Computed values

crystal  space group  case  theory  remark  ΔE_sub [eV]
Cu1 Mg1 O2  Cmme, No. 67  silver-for-copper substitution (Ag_{Cu}), 1 in every 8 substituted  DFT (PBEsol)  -  1.35
chalcopyrite AgInS2  -  cadmium-for-silver substitution (Cd_{Ag}), 1 in every 8 substituted  DFT (r2SCAN)  -  -0.01
L12 Pt3In  Pm-3m  Ca substituting for In, 1 in 8  optB88-vdW  doubtful: it includes the strain energy of another functional's geometry  -1.47
Ag2 Mg1 Se4 Sn1  I-4, No. 82  cadmium-for-silver substitution (Cd_{Ag}) (site 2 of 2), 1 in every 8 substituted  PET-OMAD-S (machine-learned potential)  -  -0.54
ordered SnS1.2Se0.8  Cm, No. 8  indium-for-tin substitution (In_{Sn}) (next to 6 S), 1 in every 10 substituted  DFT (LDA)  -  0.19
Hf2 Si1  I4/mcm, No. 140  gold-for-silicon substitution (Au_{Si}), 1 in every 8 substituted  DFT (PBEsol)  -  1.83
2H-NbS2  P63/mmc, No. 194  selenium-for-niobium substitution (Se_{Nb}), 1 in every 8 substituted  r2SCAN+D3(BJ)  -  4.99
Fe2 Ga1 O9 Sr3  P-3m1, No. 164  zinc-for-iron substitution (Zn_{Fe}), 1 in every 6 substituted  hybrid DFT (HSE06)  doubtful: it includes the strain energy of another functional's geometry  2.92